DFT results

According to PBEsol+D4, Cs3FO4S (P-43m, no. 215) has a formation energy of -2.15 eV/atom.

At the r2SCAN+D3(BJ)-ATM level, La3Lu3Bi2O6 (Cm) shows a formation energy of -3.00 eV/atom.